Simulation summary

compound & case & method & remark & shortest Pt(adsorbate)-Ru(surface) bond length [Å] & largest-magnitude change in Pt-C bond length on adsorption (signed) [Å] & largest adsorption-induced change in C-C bond length [Å] & largest-magnitude change in C-H bond length on adsorption (signed) [Å] \\
\hline
Pt(MeCp)Me3 adsorbed on Ru(0001), with a quarter layer of O in hcp hollows (2×2) & coverage 0.99 per nm², intact & r²SCAN+rVV10 & partly dissociated, with a bond stretched by over 18% & 2.58 & 1.774 & 0.076 & 0.053 \\